Calculated properties

* Ba₂LuScAu₂Te₆ (C2/m): r²SCAN (remark: doubtful: the cell and its end members may not have kept one structure) energy of mixing from BaScAuTe3 and BaLuAuTe3 in the Cmcm structure -0.100 meV/atom